LDA predicts that copper on the nickel site in IrNi (space group R-3m, rhombohedral) (substituted fraction x = 1/16) has an electronic density of states near the Fermi level (within about 0.4 eV) of 1.518 states/eV per atom.
LDA gives a neutral O interstitial in Ta4NbMo3 (space group Pmmm) (32-atom cell) an electronic density of states near the Fermi level (within about 0.4 eV) of 0.777 states/eV per atom.
AM05 predicts that In2Mg (space group I4/mmm, tetragonal) has an electronic density of states near the Fermi level (within about 0.4 eV) of 0.433 states/eV per atom.
LDA (VWN) predicts that NbSbSi (space group P4/nmm, tetragonal) has an electronic density of states near the Fermi level (within about 0.4 eV) of 0.238 states/eV per atom.
r²SCAN-L predicts that a neutral ruthenium-on-titanium antisite defect in IrRuSnTi (space group I-4m2, tetragonal) (32 atoms per supercell) has an electronic density of states near the Fermi level (within about 0.4 eV) of 0.401 states/eV per atom.
r²SCAN+SOC gives Mo substituting for V in VW2GeSi5 (space group I4mm) (1 in 4) an electronic density of states near the Fermi level (within about 0.4 eV) of 0.231 states/eV per atom.
r²SCAN+rVV10 predicts that a neutral Hf vacancy in MgSc2Hf (space group R-3m) (36-atom cell) has an electronic density of states near the Fermi level (within about 0.4 eV) of 1.097 states/eV per atom.
TPSS predicts that NbSiTi (space group Ima2, orthorhombic) has an electronic density of states near the Fermi level (within about 0.4 eV) of 0.639 states/eV per atom.
BEEF-vdW gives ordered Zr0.5Ti2.5Sn (space group Pmm2, orthorhombic) an electronic density of states near the Fermi level (within about 0.4 eV) of 1.152 states/eV per atom and an enthalpy of mixing ΔH_mix from the Pmmn end members Ti3Sn and Zr3Sn of 26.78 meV atom⁻¹.
PBEsol gives rhodium on the sulfur site (site 1 of 3) in S8V5 (space group C2/m, monoclinic) (substituted fraction x = 1/16) (remark: doubtful: the moment doesn't fit the electron count, so bands are partly filled on this k-mesh) an electronic density of states near the Fermi level (within about 0.4 eV) of 0.685 states/eV per atom, a degree of spin polarisation around E_F of 8.61 %, a total spin moment per cell of 1.739 Bohr magnetons and a largest local magnetic moment (spin contribution) of 1.429 Bohr magnetons.
r²SCAN+D3(BJ) predicts that bromine on the sulfur site (next to 2 Mo and 1 Ta) in MoNbS8Ta2 (space group Pmm2, orthorhombic) (substituted fraction x = 1/16) has an electronic density of states near the Fermi level (within about 0.4 eV) of 0.421 states/eV per atom.
OFR2 predicts that RuSn2 (space group I4/mcm, tetragonal) has an electronic density of states near the Fermi level (within about 0.4 eV) of 0.654 states/eV per atom.
HSE06 predicts that PPdSr (space group P63/mmc, hexagonal) (remark: doubtful) has an electronic density of states near the Fermi level (within about 0.4 eV) of 0.267 states/eV per atom.
AM05 predicts that lead on the silicon site (site 3 of 3) in beta′-Mg9Si5 (substituted fraction x = 1/10) has an electronic density of states near the Fermi level (within about 0.4 eV) of 0.152 states/eV per atom.
SCAN+rVV10 gives antimony on the germanium site in C5Ge2Si7 (space group Imm2, orthorhombic) (substituted fraction x = 1/4) an electronic density of states near the Fermi level (within about 0.4 eV) of 0.097 states/eV per atom.
HSE06 predicts that A15 V3Ge (space group Pm-3n) has an electronic density of states near the Fermi level (within about 0.4 eV) of 0.926 states/eV per atom.